Crystal & Space group & Case & Functional & Percentage of magnetic-ion-derived states at the poorer edge of the DMFT gap E$_{g}$, reported as 0 if E$_{g}$ is zero or set by a wide band [%] \\
\hline
monoclinic OsTcTe$_{4}$ & P2$_{1}$/c & double counting: fixed, kelvin: 600 & PBEsol+DMFT at 600 K with a fixed double counting & 0.00 \\